According to optB88-vdW, 3R-WSe2 has an energy relative to the trigonal prismatic (2H) structure of 1.22 meV/atom.